Calculated properties

r2SCAN + harmonic transition-state theory run on As DB (AsGaIn back-bonded) near Al2O3/In0.5Ga0.5As(001) with As termination, 1.3 Å into the In0.5Ga0.5As from interface 1, the upper As-terminated (001) face of In0.5Ga0.5As against Al2O3, total charge 0, reaction: As-H + H′2 → As-H′ + HH′ (remark: one path at one site in one model; only H's modes are counted; no tunnelling; not checked against measurements) finished: KIE (k_H/k_D) of the forward reaction at 125 °C = 4.2, KIE (k_H/k_D) of the forward reaction at 400 °C = 2.7, k_r,H/k_r,D at 125 °C = 3.2, k_r,H/k_r,D at 400 °C = 2.4
r2SCAN + harmonic transition-state theory run on oxygen vacancy near the a-SiO2/a-InGaZnO4 interface (model 2), 5.4 Å into the amorphous SiO2 from interface 1, total charge 0, reaction: Si-Si + HF → Si-F + H-Si (remark: one path at one site in one model; only H's modes are counted; no tunnelling; not checked against measurements) finished: KIE (k_H/k_D) of the forward reaction at 125 °C = 3.6, KIE (k_H/k_D) of the forward reaction at 400 °C = 2.3, k_r,H/k_r,D at 125 °C = 2.7, k_r,H/k_r,D at 400 °C = 1.9
r2SCAN + harmonic transition-state theory run on O vacancy near the interface of m-HfO2(001) on a-SiO2, 6.0 Å into the amorphous SiO2 from interface 1, total charge +1, reaction: Si-H-Si → Si-Si + H on a nearby anion (remark: one path at one site in one model; only H's modes are counted; no tunnelling; not checked against measurements) finished: KIE (k_H/k_D) of the forward reaction at 125 °C = 2.2, KIE (k_H/k_D) of the forward reaction at 400 °C = 1.7, k_r,H/k_r,D at 125 °C = 4.0, k_r,H/k_r,D at 400 °C = 2.4
r2SCAN + harmonic transition-state theory run on unsaturated bond on a Si atom bonded to three O atoms, close to the interface of SiO2 on Si(001), 3.1 Å into the amorphous SiO2 from interface 1, total charge 0, reaction: Si• + H2 → Si-H + H (remark: one path at one site in one model; an end point may not be fully relaxed; only H's modes are counted; no tunnelling; the same calculation in HSE06 missed its lab check) finished: KIE (k_H/k_D) of the forward reaction at 125 °C = 5.0, KIE (k_H/k_D) of the forward reaction at 400 °C = 3.0
r2SCAN + harmonic transition-state theory run on a Si dangling bond (backed by two Si and one O) near the interface of HfO2/SiO2 on Si(001), 0.6 Å into the Si from interface 1, the upper (001) face of Si against SiO2, total charge +1, reaction: Si-H + H on an anion → bare Si + H2 (remark: one path at one site in one model; only H's modes are counted; no tunnelling; the same calculation in HSE06 missed its lab check) finished: KIE (k_H/k_D) of the forward reaction at 125 °C = 2.6, KIE (k_H/k_D) of the forward reaction at 400 °C = 1.8, k_r,H/k_r,D at 125 °C = 1.5, k_r,H/k_r,D at 400 °C = 1.7
r2SCAN + harmonic transition-state theory run on a Si dangling bond (backed by one Ge, one O and one Si) near the interface of HfO2/SiO2 on Si0.75Ge0.25(001) strained to Si, 0.6 Å into the Si0.75Ge0.25 from interface 1, the upper (001) face of Si0.75Ge0.25 against SiO2, total charge 0, reaction: Si-H → bare Si + H on a nearby anion (remark: one path at one site in one model; only H's modes are counted; no tunnelling; the same calculation in HSE06 missed its lab check) finished: KIE (k_H/k_D) of the forward reaction at 125 °C = 0.7, KIE (k_H/k_D) of the forward reaction at 400 °C = 0.9
r2SCAN + harmonic transition-state theory run on near-interfacial V_O in an amorphous HfO2/In3GaZn2O8 bilayer, both layers amorphous, 1.4 Å into the amorphous HfO2 from interface 2, total charge +1, reaction: H in the O vacancy → the vacancy + H on a nearby anion (remark: one path at one site in one model; only H's modes are counted; no tunnelling; not checked against measurements) finished: KIE (k_H/k_D) of the forward reaction at 125 °C = 2.0, KIE (k_H/k_D) of the forward reaction at 400 °C = 1.6, k_r,H/k_r,D at 125 °C = 4.9, k_r,H/k_r,D at 400 °C = 2.6
r2SCAN + harmonic transition-state theory run on a Si dangling bond (backed by three Si) near the interface of SiO2 on Si0.75Ge0.25(001) strained to Si, 0.8 Å into the Si0.75Ge0.25 from interface 2, total charge -1, reaction: Si-H → H in one of that atom's back bonds (remark: one path at one site in one model; a carrier stays in the bands, so the reacting atoms have another charge; only H's modes are counted; no tunnelling; the same calculation in HSE06 missed its lab check) finished: KIE (k_H/k_D) of the forward reaction at 125 °C = 1.8, KIE (k_H/k_D) of the forward reaction at 400 °C = 1.6, k_r,H/k_r,D at 125 °C = 1.5, k_r,H/k_r,D at 400 °C = 1.4